When ε-Co (P4_132) is calculated with PBEsol, the density of electronic states g(E) within roughly 0.4 eV on either side of the Fermi level is 1.067 states/eV per atom, the spin polarization near EF is -64.90 % and the maximum spin magnetic moment on a single atom is 1.647 μB. When Co (phase not stated) is measured, the ordered moment is 1.71 μB (for Co, net of 3d and 4s parts, neutron diffraction).